Within LDA+SOC, a neutral Al-site vacancy (VAl) in YSc2Al (P4/mmm) (32-atom cell, chemical potentials of the pure elements) is found to have a formation enthalpy of 3.3 eV.

Within GGA-PBEsol, Ba2Se3S (P1) (remark: doubtful) is found to have an average electron effective mass of 0.18 mₑ.

Within GGA-PBEsol, a neutral Y interstitial in Mg3Y3PdCuGa (P3) (27-atom cell, from the pure elements) is found to have a formation enthalpy of 3.3 eV.

Within GGA-PBEsol, KNaCuAs (P21/m) is found to have a calculated largest eigenvalue gap in the neighborhood of the Fermi level of 0.769 eV and a calculated HOMO-LUMO gap of 0.769 eV.

Pb6Sn4S6Te3Se (Cm) was studied in GGA-PBEsol, where its average distance between Se and its 6 nearest neighbours equals 3.039 Å and its average distance between Te and its 6 nearest neighbours equals 3.141 Å.

In2AlGa5P6Sb2 (Cm) was studied in PET-OMAD-S (machine-learned potential), where its bulk elastic modulus equals 65 GPa.

Within HSE, Au2Bi3 (0001) (P6_3/mmc) (6.7 Å thick) is found to have an electron work function of 4.5 eV.

aluminum(III) oxide (1 0 0) (Cmc2_1) (19.4 Å thick) was studied in r²SCAN, where its CBM depth below vacuum equals 6.6 eV. Measurements on Al2O3 (amorphous) find an electron affinity of 3 eV.